Computed values

amorphous LaAlO3, reaction Al-O + HF → Al-F + H-O of one molecule with one Al-O bond, at one 1.79 Å bond picked as typical, with the attacked Al bonded to 4 O, and the leaving O to 2 Al and 1 La at angles of 93° and 126° to the bond, before the molecule comes / r2SCAN+rVV10 (remark: a learned potential made the glass) / q$_{Bader}$(attacked Al): 2.47 e / QTAIM charge of the leaving O atom: -1.63 e
amorphous Zr2Al2O7, reaction Al-O + HCl → Al-Cl + H-O of one molecule with one Al-O bond, at one 1.81 Å bond picked as typical, with the attacked Al bonded to 5 O, and the leaving O to 1 Al and 2 Zr at angles of 101° and 125° to the bond, before the molecule comes / r2SCAN+rVV10 (remark: a learned potential made the glass) / q$_{Bader}$(attacked Al): 2.51 e / QTAIM charge of the leaving O atom: -1.40 e
amorphous phase of Al$_{2}$SiO$_{5}$, reaction Al-O + NH3 → Al-NH2 + H-O of one molecule with one Al-O bond, at one 1.72 Å bond picked for a low transition state and for a low product, with the attacked Al bonded to 4 O, and the leaving O to 2 Al at an angle of 169° to the bond, at the transition state / r2SCAN+rVV10 (remark: a learned potential made the glass; other bonds change too; the attacked bond doesn't fully break) / q$_{Bader}$(attacked Al): 2.51 e / QTAIM charge of the leaving O atom: -1.52 e / AIM charge on the nitrogen atom from the reactant molecule: -1.58 e / partial charge (Bader) on the transferred H: 0.62 e